First-principles data

compound & symmetry & case & method & density of states within about 0.2 eV of the Fermi level [states/eV per atom] \\
\hline
CaMoO3 & Cmcm & -4.5% biaxial strain in the (001) plane, other dimensions held & DFT (PBE) & 0.382 \\